{"formula": "Ru(0001) on NiGe(011) (MnP structure)", "xc": "r2SCAN+rVV10", "interlayer distance at the interface [Å]": 1.94}
{"formula": "orthorhombic perovskite-structured NaTaO₃(120) covered by Os(0001)", "xc": "r2SCAN+rVV10", "interlayer distance at the interface [Å]": 1.58}
{"formula": "rock salt-structured MgO(001) covered by Ta(110)", "xc": "r2SCAN+rVV10", "interlayer distance at the interface [Å]": 2.54}
{"formula": "rock salt-structured NbN(110) covered by Cr(110)", "xc": "r2SCAN+rVV10", "interlayer distance at the interface [Å]": 1.65}
{"formula": "orthorhombic perovskite-structured NaTaO₃(120) covered by Ir(001)", "xc": "r2SCAN+rVV10", "interlayer distance at the interface [Å]": 1.46}
{"formula": "BN(0001) (layered boron nitride type) covered by Cu(111)", "xc": "r2SCAN+rVV10", "interlayer distance at the interface [Å]": 3.39}
{"formula": "orthorhombic perovskite-structured CaTiO₃(001) covered by Sn(100)", "xc": "r2SCAN+rVV10", "interlayer distance at the interface [Å]": 2.39}
{"formula": "Sn(100) on CaWO4(112) (scheelite structure)", "xc": "r2SCAN+rVV10", "interlayer distance at the interface [Å]": 2.11}
{"formula": "rhombohedral trifluoride-structured AlF₃(101̄0) covered by W(110)", "xc": "r2SCAN+rVV10", "interlayer distance at the interface [Å]": 2.11}
{"formula": "matlockite-structured LaOBr(001) covered by Ir(001)", "xc": "r2SCAN+rVV10", "interlayer distance at the interface [Å]": 2.45}
{"formula": "fluorite-structured CaF₂(111) covered by Rh(001)", "xc": "r2SCAN+rVV10", "interlayer distance at the interface [Å]": 2.39}
{"formula": "rock salt-structured LiCl(110) covered by Cu(001)", "xc": "r2SCAN+rVV10", "interlayer distance at the interface [Å]": 2.45}
{"formula": "Ir(111) on LiF(110) (rock salt structure)", "xc": "r2SCAN+rVV10", "interlayer distance at the interface [Å]": 2.51}
{"formula": "ZrO₂(111) (baddeleyite type) covered by Pd(111)", "xc": "r2SCAN+rVV10", "interlayer distance at the interface [Å]": 1.75}
{"formula": "Sr-terminated orthorhombic perovskite-structured SrHfO₃(101) covered by Pt(001)", "xc": "r2SCAN+rVV10", "interlayer distance at the interface [Å]": 2.41}
{"formula": "HfO₂(210) (polar orthorhombic hafnia type) covered by Ti(0001)", "xc": "r2SCAN+rVV10", "interlayer distance at the interface [Å]": 1.34}